Computed values

Q: What does r²SCAN+rVV10 give for a surface Si atom (bonded to 3 Co and 3 Si, and to Cl of the adsorbate; level with the adsorbate-free surface's top heavy atom) beside reacted SiH3Cl (split into SiH3 (on Co and Si) and Cl (on Co and Si)) on bare CoSi2(111), ending in a Si-Co-Si trilayer (coverage 0.91 per nm²) (remark: other products may be lower)?
A: The distance from Si to its nearest bonded Co neighbour is 2.20 Å, the maximum bond distance r_max(Si–Co) is 2.31 Å, the min. Si-Si bond distance is 2.58 Å, the longest Si–Si bond is 2.60 Å and the Si–Cl(ads) bond length is 2.19 Å.